First-principles data

r²SCAN gives tetragonal Y₃Mg₂Ca (P4/mmm) a DOS within ~0.4 eV of E_F of 1.077 states/eV per atom.
PET-OMAD-S (machine-learned potential) predicts that Cu substituting for Ag (site 1 of 3) in SrAg6As2 (P4/mmm) (1 in 24) has a substitutional energy of 0.4 eV.
HSE06 gives a neutral Sb monovacancy in cubic Sr₄Sb₃ (I-43d) (28-atom cell) a DOS within ~0.4 eV of E_F of 0.377 states/eV per atom.
GGA-PBEsol gives substitutional P on the Si site in trigonal VSr₃Si₂O₈ (P-3m1) (1 in 6) (remark: doubtful: the moment doesn't fit the electron count, so bands are partly filled on this k-mesh) a total spin magnetic moment of the cell of 9.873 μ_B and a maximum spin magnetic moment on a single atom of 2.359 μ_B.
mBEEF gives trigonal Ga₂Zn₂YSr (P-3m1) (remark: doubtful: it includes the strain energy of another functional's geometry) an E_f of -0.6 eV per atom.
HSE06 gives the orthorhombic Hg₄CdSTe₄(100) surface (Imm2) (6.8 Å film) an ionization potential of 5.5 eV.
LAK gives the (010) surface of MgBe2S3 (Cc) (5.5 Å film) an E_vac − E_CBM of 2.5 eV.
SOGGA11 predicts that a neutral N monovacancy in tetragonal NiRh₂MgN (P4/mmm) (30-atom cell) has a DOS within ~0.4 eV of E_F of 0.797 states/eV per atom.
r²SCAN predicts that tetragonal Pd₆ScSb (P4/mmm) has an average volume per atom of 16 A^3/atom.
HSE06 gives the (110) surface of VRu2Ga (Fm-3m) (6.3 Å film) a calculated bandgap energy of 0.0 eV.
HSE06 gives orthorhombic Pb₂Cs₄Cl₄IBr₃ (Amm2) an E_f of -1.7 eV per atom.
HSE06 predicts that orthorhombic Ni₂La₃N₃SbP (Cmcm) has a DOS within ~0.4 eV of E_F of 0.228 states/eV per atom and a La₃Ni₂N₃P₂–La₃Ni₂N₃Sb₂ mixing energy (I4/mmm endmembers as reference) of 15.78 meV per atom.
HISS+SOC predicts that the (100) surface of LaIr2GeP (P4/nmm) (8.3 Å film) has a calculated bandgap energy of 0.0 eV.
r²SCAN predicts that rhombohedral NbTaC₂ (R3m) has an E_f of -0.7 eV per atom.
PBEsol+U gives stannite-type HgCu₂GeS₄ a calculated largest E_g near the Fermi energy of 0.401 eV and a calculated energy gap between occupied and unoccupied states of 0.401 eV. Measurements on HgCu2GeS4 (high-temperature orthorhombic, Pmn21) find a band gap of 1.6 eV.
r²SCAN predicts that Br substituting for S (next to 4 Mg) in Mg3Cd3S2Se4 (P3m1) (1 in 8) (remark: doubtful) has a substitutional energy of 1.7 eV.